crystal; space group; case; functional; result
TiCuSi; P63/mmc, hexagonal; -; optB86b-vdW; electronic DOS in a window of about ±0.2 eV centered on the Fermi energy 0.430 states/eV per atom
PdTe; Fm-3m; -; r2SCAN+rVV10; "electronic DOS in a window of about ±0.2 eV centered on the Fermi energy 0.567 states/eV per atom; mean carrier speed at the Fermi energy 10.06 10⁵ m/s"
Ti2Co; I4/mmm; +2.4% uniaxial strain along [110], other dimensions held; r2SCAN-L; "electronic DOS in a window of about ±0.2 eV centered on the Fermi energy 0.805 states/eV per atom; mean carrier speed at the Fermi energy 3.248 10⁵ m/s; spin polarization around the Fermi energy -2.48 %; maximum site-projected spin moment 0.865 μB"
Pt7Al; Fm-3m, cubic; -; HSE06; electronic DOS in a window of about ±0.2 eV centered on the Fermi energy 1.072 states/eV per atom